{"compound": "(011) Al2 Ba3 N4 surface", "space_group": "Pnna", "system": "terminated by half a plane of N, with half a plane of Al, half a plane of N and Ba beneath, from the bulk band edges", "method": "HSE", "E_vac − E_VBM [eV]": 2.64}
{"compound": "B3 O9 Rb1 Zn4", "space_group": "P2/c", "system": "hole trapped by its own lattice distortion", "method": "r²SCAN", "trapping energy [eV]": 0.70, "height of the level above the top of the valence band [eV]": 1.81, "lattice distortion energy [eV]": 1.11, "hopping barrier [eV]": 0.23}